{"compound": "otherwise H-covered Si(110)", "system": "reaction GeH2(g) → GeH2* (addition to dangling bonds; the Ge atom bridges the two sites) at two bonded surface atoms (bare Si and bare Si), 1.25 nm² cell", "method": "RPBE//r2SCAN+rVV10", "remark": "not checked against measurements", "E_rxn (product vs. separated reactants) [eV]": -2.07}
{"compound": "gaseous GeH3(tBu)", "system": "name: (tert-butyl)germane", "method": "ωB97M-V without VV10//ωB97X-D3(BJ)", "remark": "not checked against measurements", "electronic contribution to the mean static polarizability [Å3]": 12.6}
{"compound": "bare W(110)", "system": "reaction HfCp2Me2 → Hf(C5H5)2Me* + Me* (HfCp2Me2 = bis(cyclopentadienyl)dimethylhafnium) at a full inhibitor layer of pyridine (bound by pyridine → C5H4N* + ½ H2; 4.7 per nm²), less one molecule per cell,, 1.48 nm² cell, gas at 10 Pa", "method": "transition-state theory on optB88-vdW//r2SCAN+rVV10", "remark": "not checked against measurements; a product has no bond to the surface, and might desorb; an unconfirmed saddle; the product can fall back, so it assumes a further step that takes 1 s; with estimated vibrations", "log10(r_net / s⁻¹) per site at 150 °C, competing reactions neglected": -19.6, "log10(r_net / s⁻¹) per site at 250 °C, competing reactions neglected": -19.0, "log10(r_net / s⁻¹) per site at 350 °C, competing reactions neglected": -18.6}
{"compound": "single Cu adatom on the Ru(0001) surface whose outermost layer is one-quarter Ta", "method": "r2SCAN+rVV10", "remark": "this method missed its lab check on metal adatoms; the added element's arrangement is assumed", "E_ads (vs. isolated atom, negative = bound) [eV]": -3.897}
{"compound": "cesium graphite", "space_group": "P6/mmm", "system": "r²SCAN geometry", "method": "r2SCAN + Boltzmann transport with a constant mean free path", "remark": "this method missed its lab check; so anisotropic that a polycrystal's value can lie far from the mean", "apparent carrier concentration from the magnitude of the mean Hall coefficient at 295 K [×10²² cm⁻³]": 1.22, "Hall mobility per nm of mean free path at 295 K [cm² V⁻¹ s⁻¹]": 2.31}
{"compound": "Pca2₁ ZrO₂ with 6.25% Ge on the cation sites", "system": "(111) film, -1% biaxial strain, one Zr₃₀Ge₂O₆₄ SQS", "method": "r2SCAN+rVV10", "remark": "not checked against measurements", "lattice parameter a [Å]": 5.283, "lattice constant b [Å]": 5.017, "lattice parameter c [Å]": 5.047}
{"compound": "N on O's site in amorphous Ga-Zn oxide (Ga:Zn = 1:2)", "system": "at an O site originally bonded to Zn at 1.90 Å, Zn at 1.92 Å, Zn at 1.95 Å, Zn at 2.04 Å", "method": "r2SCAN", "remark": "a learned potential made the glass; not checked against measurements, and a related check on crystals missed; a single hole may be bound too weakly; one site in one model", "effective correlation energy U [eV]": 0.71}
{"compound": "aqueous species Fe(NH₃)₂(H₂O)₄²⁺", "system": "octahedral geometry, quintet state", "method": "B3LYP-D4/C-PCM with no outer waters", "highest ν_harm [cm⁻¹]": 3834}
{"compound": "amorphous In-Ga-Zn oxide (In:Ga:Zn = 1:3:2)", "system": "O atom (neighbours Ga at 1.87 Å (which has 4 O), Zn at 1.97 Å (4 O), In at 2.08 Å (4 O), Zn at 2.37 Å (5 O); 5.29 Å from the defect) at an O vacancy holding one H (charge 0; as H on metal; the missing O was bonded to 2 Ga and 1 Zn; nearest metals Ga at 1.9 Å, Zn at 1.9 Å, Ga at 2.5 Å, Ga at 3.2 Å and In at 3.4 Å)", "method": "LAK on r2SCAN geometries", "remark": "not checked against measurements; a learned potential made the glass; this form is never the stable one in HSE06", "A_iso(¹⁷O) [MHz]": -69.7, "oxygen-17 principal hyperfine parameter A of smallest magnitude [MHz]": -56.5, "intermediate-magnitude principal value of the ¹⁷O hyperfine tensor [MHz]": -56.8, "largest-magnitude principal component of the oxygen-17 hyperfine interaction [MHz]": -95.7}
{"compound": "vanadium disilicide", "space_group": "P6₂22", "system": "Si_V", "method": "PBEsol + dilute-defect thermodynamics", "remark": "not checked against measurements", "E_f^eff (300 °C, stoichiometric) [eV]": 3.26, "E_f^eff (300 °C, 0.2 at.% excess Si) [eV]": 0.10, "E_f^eff (300 °C, 0.2 at.% excess V) [eV]": 5.35}
{"compound": "bcc Mo(110) / D019 Al3Y(0001) junction", "system": "stacking from bottom to top, 20:4 coincidence cell, strain ≤ 2.4%, close-packed rows rotated by 24° from one crystal to the next", "method": "r2SCAN + Landauer transport", "remark": "this method missed its lab check on sharp joins of pure metals; an idealized interface", "AR [fΩ m²]": 1.99, "mean electron reflectance for upward incidence from the lower Mo [%]": 74.5, "mean electron reflection probability for incidence from the upper Al₃Y [%]": 45.3, "Landauer conductance divided by cross-sectional area [×10¹⁵ S/m²]": 0.3009}
{"compound": "hafnium", "space_group": "P6₃/mmc", "system": "edge dislocation of the prismatic ⟨a⟩ slip system, b = (1/3)⟨11-20⟩, u = [0001], gliding on (1-100), periodic array of dipoles, d_core–core = 24 Å", "method": "PBEsol", "remark": "not checked against measurements; includes a splitting whose width the cell sets", "dislocation core energy per unit length (core radius r_c = b) [eV/Å]": 0.279}
{"compound": "amorphous MoO₃ with 4.1 OH/nm² (model of the native oxide on Mo)", "system": "MoO2Cl2 adsorbed on a full inhibitor layer of (dimethylamino)trimethylsilane (bound by SiMe3(NMe2) + H* → SiC3H9* + C2H7N; 2.7 per nm²), 1.46 nm² supercell", "method": "optB88-vdW//r2SCAN+rVV10", "remark": "not checked against measurements; a surface atom is drawn up, over an unknown barrier; one patch of a glass that a learned potential made", "molecular E_ads, negative for exothermic adsorption [eV]": -0.50}
{"compound": "copper", "space_group": "Fm-3m", "system": "Cl hopping between interstitial positions", "method": "RPBE on rescaled r2SCAN geometries", "remark": "not checked against measurements; the small cell strains the interstitial, raising its energy; the small cell strains the saddle, raising its energy", "migration barrier for 3D diffusion without ZPE correction [eV]": 0.20, "activation energy for three-dimensional migration including r2SCAN zero-point energy [eV]": 0.20}
{"compound": "polar Pca2₁ ZrO₂ containing La on 6.25% of cation sites together with compensating O-site vacancies on 1.56% of O sites", "system": "relaxed lattice parameters and positions (zero stress), one Zr₃₀La₂O₆₃ SQS, no configurational averaging", "method": "LDA", "remark": "not checked against measurements", "VRH bulk modulus [GPa]": 209, "G_H [GPa]": 98}
{"compound": "substitutional H on an O site in amorphous indium zinc oxide (In/Zn = 1/3)", "system": "mean value over the sites", "method": "HSE06 (relaxed in HSE06)", "remark": "a learned potential made the glass; not checked against measurements; leaves out levels buried in the valence band, so may be too shallow; some of its traps are shallow in r2SCAN, and may ionise in a larger cell", "occupied KS defect level relative to the CBM, charge state -1 [eV]": -0.61}
{"compound": "amorphous Ga-Zn oxide (Ga:Zn = 1:5)", "system": "Zn atom (neighbours O at 1.97, 2.02 and 2.06 Å; H at 1.62 Å; nearest metal Zn at 2.69 Å; 1.62 Å from the defect) at interstitial H (charge -1; as H on metal; nearest metals Zn at 1.6 Å, Zn at 1.7 Å, Zn at 3.2 Å, Zn at 3.2 Å and Zn at 3.2 Å)", "method": "r2SCAN ΔSCF", "remark": "not checked against measurements; a learned potential made the glass; usually not the lowest form at this charge; without the cell's charged background, about 0.2 eV higher per unit of positive charge", "Zn 2p core-level binding energy shift relative to the Zn average in the defect-free film [eV]": 0.37}
{"compound": "excess oxygen atom in a-Ti₃₅Si₂₂N₄₃", "system": "averaged over cells, excluding ZPE", "method": "PBEsol on rescaled r2SCAN geometries", "remark": "not checked against measurements; a site's energy may be too low, if the glass itself settled; a most stable site has a host atom moved to another place, and a lower one may have been missed; for H in metallic glasses such barriers are mostly above the measured ones; a learned potential made the glass", "activation energy for diffusion [eV]": 2.03}
{"compound": "the gas-phase dissociative electron attachment e⁻ + FeF(CO) → Fe(CO)⁻ + F", "method": "r2SCAN-D4//ωB97X-D3(BJ)", "remark": "not checked against measurements", "thermochemical threshold at 0 K [eV]": 4.86}
{"compound": "methylated amorphous SiO₂ with 2.8 × 10¹⁴ Si-CH₃/cm² and 1.4 × 10¹⁴ OH/cm² (SiOCH model)", "system": "reaction BuCHCH2 → C6H12(CH3)* (in which the surface's Si-C bond parts, with what it took from the surface in brackets; BuCHCH2 = 1-hexene), 1.45 nm² supercell", "method": "r2SCAN+rVV10", "remark": "one patch of a glass that a learned potential made; the slab may have a lower form", "d_TS(C–Si) of the bond formed in the reaction [Å]": 2.06, "C-C separation at the saddle point (bond formed in the reaction) [Å]": 2.18, "Si–C separation at the saddle point for the bond that breaks [Å]": 2.22, "TS imaginary frequency (lower bound) [cm⁻¹]": 709}
{"compound": "free-standing single layer of 1T-HfS₂ with one S atom missing", "method": "HSE06", "remark": "the spin is unsure; a carrier spreads over the cell; such sites, shapes and spins missed their lab check", "μ_spin, net, at charge 0 [μ_B]": 0.0}
{"compound": "amorphous InGaZnO4 of low density (5.53 g/cm³)", "system": "Ga atom (bonded to 4 O; 2.60 Å from the defect) at interstitial H (charge -1; as a hydroxyl; nearest metals In at 2.5 Å, Ga at 2.5 Å, Ga at 2.6 Å, Zn at 2.6 Å and In at 3.1 Å)", "method": "LAK on r2SCAN geometries", "remark": "such values missed their lab check; a learned potential made the glass; metals trap two of the electrons, and in HSE06 such forms are almost never as stable as charge +1; includes a lasting rearrangement of the glass", "⁷¹Ga quadrupole coupling constant (C_Q) [MHz]": -15.8}
{"compound": "[Mg(NH₃)(OH)(H₂O)₄]⁺(aq)", "system": "oct., spin mult. 1", "method": "B3LYP-D4/C-PCM with no outer waters", "magnesium–ammonia bond length [Å]": 2.185, "Mg–O(hydroxo) bond length [Å]": 1.969, "shortest Mg–OH2 bond length [Å]": 2.141, "max. magnesium–water bond length r(Mg–O_w) [Å]": 2.151}
{"compound": "alpha-gallium nitride", "system": "Taᵢ", "method": "HSE06", "remark": "a lower state may be missing; spin-orbit coupling matters here, and is left out; less sure for a partly filled d or f shell; the host's gap may be too narrow; the guest may have taken a host atom's site; this method missed its lab check", "(3+/2+) defect level above the top of the valence band [eV]": 2.27, "(3+/2+) defect level below the bottom of the conduction band [eV]": 0.95, "(2+/+) defect level above the top of the valence band [eV]": 2.89, "(2+/+) defect level below the bottom of the conduction band [eV]": 0.32}
{"compound": "gaseous Sb(SiMe3)", "system": "name: (trimethylsilyl)antimony", "method": "ωB97M-V without VV10//ωB97X-D3(BJ)", "μ [D]": 1.38}
{"compound": "gas-phase dissociative electron attachment e⁻ + c-C4H8 → C4H7⁻ (SMILES [CH]1CCC1) + H", "system": "parent molecule: cyclobutane", "method": "PBE0-D3(BJ)//ωB97X-D3(BJ)", "remark": "not checked against measurements", "thermochemical threshold at 0 K [eV]": 4.28}
{"compound": "nickel monosilicide", "space_group": "Pnma", "system": "isolated [010] nanowire with a diameter of 1.28 nm, made, modeled as a periodic Ni₁₈Si₁₈ cell of 36 atoms", "method": "RPBE on rescaled r2SCAN geometries", "DOS at E_F [states/(eV atom)]": 0.479}
{"compound": "adsorbate-free hexagonal La₂O₃(0001) surface", "system": "reaction La* + SiCl4(g) → [1 Si in La's place, with 1 Cl adsorbed]* + LaCl3(g) at a top La atom (originally bonded to 6 O), 1.20 nm² surface cell", "method": "ωB97M-V//r2SCAN+rVV10", "remark": "not checked against measurements", "conversion reaction energy [eV]": -1.28}
{"compound": "surface-bound CH₃NH on (10-11)-oriented hexagonal MoSi₂ with silicon termination", "method": "optB88-vdW//rev-vdW-DF2", "remark": "the same calculation in rev-vdW-DF2 missed its lab check", "formation energy referenced to gas-phase CH₄, NH₃ and H₂ [eV]": -0.40}
{"compound": "dissociative attachment of a free electron to Mg(SiH₃)Cl (gas phase, products Mg(SiH₃)⁻ and Cl)", "method": "PBE0-D3(BJ)//ωB97X-D3(BJ)", "remark": "not checked against measurements", "thermochemical threshold at 0 K [eV]": 3.52}
{"compound": "OH-terminated amorphous Al₂O₃ (7.2 OH nm⁻²)", "system": "reaction O-H* + MoO2Cl2 → O-MoO2Cl* + HCl at a full inhibitor layer of ethanol (bound by EtOH + OH* → C2H5O* + H2O; 5.4 per nm²), 1.11 nm² supercell", "method": "r2SCAN+rVV10", "remark": "one patch of a glass that a learned potential made; the slab has a lower form", "H–Cl distance of the forming or breaking bond in the activated complex [Å]": 1.45, "Mo–O distance of the forming or breaking bond in the activated complex [Å]": 2.19, "O–H distance of the forming or breaking bond in the activated complex [Å]": 1.35, "Mo–Cl distance of the forming or breaking bond in the activated complex [Å]": 3.08}
{"compound": "initially bare InP(110), after adsorbing 2.0 HBr per nm²", "system": "removal of one surface atom as PBr3(g), 1.47 nm² cell", "method": "rev-vdW-DF2//r2SCAN+rVV10", "remark": "not checked against measurements; an upper bound", "removal energy at the easiest site found, with any ligands taken from the surface [eV]": 5.00}